First-principles data

| compound | space group | theory | result | lab value |
|---|---|---|---|---|
| Ru7Sc4Ge6 | Im-3m, No. 229 | r²SCAN | volume 16 Å³/atom | - |
| fluorite-type ScH2 | Fm-3m | r²SCAN | density 2.89 g/cm³; cohesive energy 3.65 eV/atom; states at Fermi level 0.224 per eV per atom | density = 2.851 g/cm³ (CaF2 type, 298 K) |
| Si: the Si(001) surface with 1 O, 1 Si and 1 H added, structure fd04fc | - | Our DFT code (PBEsol) | energy from the start -0.10 eV | - |
| CuI, doped with 10^16 cm⁻³ Li, grown at 225 °C with anion share 0.7 | - | HSE (33% exact exchange) with PBEsol spin-orbit shift | acceptor level 0.150 eV | - |
| AlCuS2(11-20) surface | R3m, No. 160 | r2SCAN+rVV10 | semilocal ionisation energy 4.60 eV; semilocal electron affinity 4.27 eV | - |
| CaSnB2O6 | R-3, No. 148 | PBEsol | magnetic moment 0.0 μB/atom | - |
| TaNBr2 | Imm2, No. 44 | HSE06 | calculated least direct gap 1.20 eV | - |
| ZnSr2O2Cl2 | I4/mmm, No. 139 | r²SCAN | density 4.52 g/cm³; energy above competing phases 11 meV/atom; cohesive energy 4.47 eV/atom | - |
| Pd2BaGe2 | I4/mmm, No. 139 | r2SCAN+rVV10 | magnetic moment 0.0 μB/atom | - |
| phenacite-type Ge3N4(21-30) surface | - | r2SCAN+rVV10 | work function 5.3 eV | - |
| cristobalite-type BPO4 | I-4, No. 82 | r²SCAN | Fröhlich coupling α of the electrons 1.43; binding of the electrons' large polaron 195.4 meV; electronic permittivity behind the polarons 2.53; static permittivity behind the polarons 4.8; mean energy of the longitudinal polar phonons 134 meV | - |
| Mo(100)\|CaO\|MnO\|MnO at −1% strain | - | VASP (PBE+U) | work function 2.51 eV; ordering energy 43.1 meV; film's stress -9.85 N/m; work of separation 1.63 J/m² | - |